First-principles data

According to SevenNet-0 (machine-learned potential), terbium gallium garnet (Tb<sub>3</sub>Ga<sub>5</sub>O<sub>12</sub>) has a bulk modulus of 155 GPa.